Computed values

We ran PBEsol at r²SCAN's lattice on a S_O-V_Zn pair in wurtzite ZnO (q = -2, point group Cs) and found that its mean distance from S to 3 Zn neighbours (for the defect's S) is 2.242 Å.